First-principles data

| crystal | space group | case | theory | result |
|---|---|---|---|---|
| Co3CuNbTa | R3m | titanium-for-tantalum substitution (Ti_Ta), 1 in every 4 substituted | PBEsol | density of states N(E) averaged over approximately E_F ± 0.4 eV 1.348 states/eV per atom |
| Cd8Se5Te3 | P3m1 | neutral vacant selenium site (Vac_Se) (site 3 of 5), vs. pure elements, 48 atoms/cell | HSE06 | energy of formation 3.16 eV |